Compound	Symmetry	Case	Functional	Theoretical widest gap near the Fermi level [eV]	Theoretical gap between filled and empty levels [eV]
Al2In13Ga9Se24	P31m	close pair	HSE12	1.577	1.577